* amorphous SiO2 with 4.1 OH per nm², carrying the product of O-H* + Mo(PhEt)2 → O-Mo(PhEt)(PhEt·H)*, reaction Mo(PhEt)(PhEt·H)* + H2 → MoH(PhEt)(PhEt·H)* + H* (with that H on an atom that held the fragment), A = 1.45 nm², P = 10 Pa: transition-state theory on ωB97M-V//r2SCAN+rVV10 (remark: not checked against measurements; a lower path may exist; a structure isn't fully relaxed; one patch of a glass that a learned potential made; the precursor's own reaction is doubtful; the saddle covers only part of the step; the slab has a lower form) Arrhenius activation energy of the reaction from the adsorbed state at 250 °C 1.12 eV, log10[k(250 °C)/s⁻¹] for the adsorbed precursor state reacting 0.5, log10 of the one-way (forward) rate per site in s⁻¹ at 250 °C, with no reverse reaction -7.1